Simulation summary

Task: estimate the HSE06 result for a defect pair of In at a substitutional site and Al at a substitutional site in Si (most favourable atomic arrangement for each defect charge) (remark: the pair may not be bound; a charge isn't stable at this strain).
Answer: formation energy change ΔE_form at the VBM for defect charge -2 and a -1.5% hydrostatic change in cell volume 152 meV, ΔEf at -2% biaxial strain in the (001) plane, lowest-energy defect orientation, q = -2, EF = E_VBM 50 meV, ΔEf at +2% biaxial strain in the (001) plane, lowest-energy defect orientation, q = -2, EF = E_VBM -602 meV, E_form(ε = -1%) − E_form(ε = 0), uniaxial σ ∥ [110], q = -2, EF = EV, lowest-energy orientation -92 meV and E_form(ε = +1%) − E_form(ε = 0), uniaxial σ ∥ [110], q = -2, EF = EV, lowest-energy orientation -143 meV

Task: estimate the PBEsol result for Ti at a substitutional site in Rh (remark: this method missed its lab check).
Answer: formation energy relative to the unstrained crystal at -1.5% hydrostatic volume strain 28 meV, formation energy relative to the unstrained crystal at +1.5% hydrostatic volume strain -29 meV, E_f(ε) − E_f(0) for biaxial strain ε = -2% in the (111) plane 47 meV, E_f(ε) − E_f(0) for biaxial strain ε = +2% in the (111) plane -64 meV, ΔE^f (σ ∥ [100], ε = -1%) 5 meV and ΔE^f (σ ∥ [100], ε = +1%) -9 meV